Simulation summary

MACE-MPA-0 (machine-learned potential) predicts that monoclinic Ga5AlP4As2 in Cm has a Debye characteristic temperature from elastic data of 379.1 K.

DFT-PBEsol gives Zn4S2SeTe in Pmm2 a Debye characteristic temperature from elastic data of 287.6 K.

DFT-r2SCAN gives NbCu in P4/mmm a Debye characteristic temperature from elastic data of 340.1 K.

DFT (LDA) gives monoclinic ScCu2InO4 in C2/m a Debye characteristic temperature from elastic data of 380.6 K.